α-NbO₂ [I4₁/a] was studied in HSE, where its computed E_gap equals 1.47 eV. When it is measured, the band gap is 0.88 eV.
cubic IrCoRuNb [F4̄3m] was studied in HSE, where its computed E_gap equals 0.00 eV.
CdHg2ZnTe4 [I-4] was studied in SG4 (remark: doubtful: so small a gap may close between the k-points), where its computed E_gap equals 0.08 eV.
Within SCAN+rVV10, trigonal Sn₂Hf₃Se₇Te₃ [P3m1] is found to have a computed E_gap of 0.00 eV.
orthorhombic CdCa₂O₃ [Immm] was studied in DFT-LDA, where its computed E_gap equals 2.17 eV.
Within MVS, triclinic C₁₀H₂₄Cu₂N₄O₈ [P1̄] (P = 2 GPa) (remark: not the ground state) is found to have a computed E_gap of 0.32 eV.
Within PBE0, AuSbO2 [C2/m] is found to have a computed E_gap of 3.11 eV.
Within HSE12, tetragonal Al₃PtRu₂ [P4/mmm] (P = 20 GPa) is found to have a computed E_gap of 0.00 eV.
tetragonal SrBaCs₂Te₂F₂ [P4mm] (P = 6 GPa) was studied in evGW0@PBEsol, where its computed E_gap equals 2.41 eV.
Within CAM-B3LYP, monoclinic TeAsI [P2₁/m] is found to have a computed E_gap of 3.46 eV.
Within GGA-PBEsol, tetragonal ordered CdS₀.₈Se₀.₂ [I4/m] is found to have a computed E_gap of 0.00 eV.
tetragonal Ga₂CoRh₄Mg [P4/mmm] (shear strain of +3.6% between the [001] and [110] directions) was studied in HSE, where its computed E_gap equals 0.00 eV.
Within r²SCAN, monoclinic Cd₇S₅Se₂ [C2/m] is found to have a computed E_gap of 0.30 eV.
Within LC-ωPBE, tetragonal HfRb₄Te₄ [I4̄2m] is found to have a computed E_gap of 7.22 eV.
tetragonal GaIr₂Ti [I4/mmm] was studied in PBEsol+DMFT, where its computed E_gap equals 0.00 eV.
tetragonal In₅Zr₄Zn [P4/mmm] was studied in HSE, where its computed E_gap equals 0.00 eV.
orthorhombic BiInAgCo [Pmn2₁] (ε_[100] = -1.5%, uniaxial) was studied in r²SCAN, where its computed E_gap equals 0.00 eV.
PdSi [P63/mmc] (at 3 GPa) was studied in HSE12, where its computed E_gap equals 0.00 eV. In experiments on PdSi (B31, Pnma) at ambient pressure, the band gap is 0 eV (a metal, no gap).
Within HSE06+D3, triclinic C₁₀H₇Bi₃ [P1̄] (lattice fixed to that of C₁₀H₇Sb₃) is found to have a computed E_gap of 1.25 eV.
Within r²SCAN, half-Heusler TiPtGe [F-43m] (+3.6% shear strain between [001] and [110]) is found to have a computed E_gap of 0.95 eV.
Ru2Ni2Ge3Si [Pm] was studied in WC, where its computed E_gap equals 0.00 eV.
monoclinic AlGaIn₂O₆ [Cm] was studied in PBE0@PBE, where its computed E_gap equals 4.08 eV.
Within PBEsol+DMFT, rhombohedral RuCa₄O₆ [R3̄c] (ε_[0001] = -2.4%, uniaxial) is found to have a computed E_gap of 0.41 eV.
NiSnBi [R-3m] was studied in r²SCAN-L, where its computed E_gap equals 0.00 eV.